Crystal & Functional & Remark & Hopping activation energy on the upper side of the step, on the terrace [eV] & Diffusion barrier for hopping along the lower step edge [eV] & Activation energy for hopping down over the step edge, starting at the upper edge [eV] & ES barrier for descent by hopping, E_saddle(step) − E_saddle(terrace) [eV] & Eex for descent of the step (from the upper edge) [eV] & Excess energy of the exchange-descent transition state over the terrace-diffusion transition state [eV] \\
\hline
single Rh adatom at an A step (with a square microfacet) of Ag(111) & RPBE & the same calculation in r2SCAN+rVV10 missed its lab check on barriers; the adatom is metastable, as it's lower once it enters or rearranges the surface & 0.098 & 0.513 & 0.699 & 0.532 & 0.080 & -0.087 \\
single Cr adatom at an A step (with a square microfacet) of Au(111) & RPBE & the same calculation in r2SCAN+rVV10 missed its lab check on barriers & 0.096 & 0.440 & 0.341 & 0.267 & 0.037 & -0.038 \\
adsorbed Ta monomer at a type-B step (triangular microfacet) on Ir(111) & RPBE & the same calculation in r2SCAN+rVV10 missed its lab check on barriers & 0.537 & 0.780 & 0.942 & 0.507 & 0.426 & -0.009 \\
single Zr adatom at an A step (with a square microfacet) of Re(0001) & r²SCAN+rVV10 & this method missed its lab check on barriers & 0.132 & 0.146 & 0.746 & 0.836 & 0.824 & 0.913 \\